Calculated properties

* W4Se7S, Sb_W (next to 6 Se) in a sheet, doped with 25% antimony: GGA-PBE calculated gap between filled and empty levels 0.000 eV
* h-TiAl2, (010) slab, 12.1 Å thick film: PET-MAD-S 1.6 (machine-learned potential) surface energy 1.7 J/m²
* Cd2HfTiO6 (R3): vdW-DF2 formation energy -2.7 eV per atom
* ScGaO3 (R3c), Hg_Ga, 1/8 substitution: rSCAN net spin moment of the cell 1 μB, largest spin moment on one atom 0.112 μB
* Zr2VN3 (P-3m1), (10-10) slab, 5.4 Å thick film: GGA-PBE (remark: doubtful) electron affinity 2.7 eV
* HfTi3AuZn (Cm): PET-OMat-S (machine-learned potential) bulk modulus 116 GPa
* CsRbCl2 (P4/mmm): GGA-PBEsol lattice constant a 4.760 Å, lattice constant c 6.731 Å, density 3.150 g/cm³, mean distance to the nearest neighbour 3.365 Å, shortest distance between two atoms 3.365 Å
* ZrTiSi4 (Amm2), (010) surface, 7.2 Å film: GGA-PBEsol density of states within about 0.2 eV of the Fermi level 0.640 states/eV per atom
* YAgF4 (R-3m), (11-20) slab, 4.0 Å thick film: LDA (remark: doubtful: it includes the strain energy of another functional's geometry) surface energy 0.5 J/m²
* rutile WO2 (P42/mnm), (100) slab, 12.5 Å thick film: GGA-PBEsol (remark: doubtful: it includes the strain energy of another functional's geometry) surface energy 1.7 J/m²
* BiSbTe3 (C2/m), Te_Sb^{×}, 30-atom supercell, referenced to the pure elements: PBEsol+D3(BJ) formation energy 0.7 eV
* Ti2CN (R-3m), O_i^{×}, 28 atoms/cell: RPBE density of states within about 0.4 eV of the Fermi level 0.311 states/eV per atom
* Ge2SiN4 (I-42d), Al_Ge, 1/8 substitution: GGA-PBEsol lattice constant a 6.740 Å, lattice constant c 6.610 Å, mean distance from the doped site to its 4 nearest neighbours 1.866 Å, change in volume per atom 0.227 %
* AlSb (I-4m2), Sb_Al^{×}, Al-rich chemical potentials, 54 atoms per supercell, biaxial ε∥ = +1.6% in (001): WC (remark: doubtful: it includes the strain energy of another functional's geometry) formation energy 2.0 eV
* Hf4TeSe6S (P3m1): r2SCAN+rVV10 volume 26 Å³ per atom
* CsBaI3 (Pnma), (010) slab, 10.5 Å thick film: GGA-PBEsol electron affinity 2.2 eV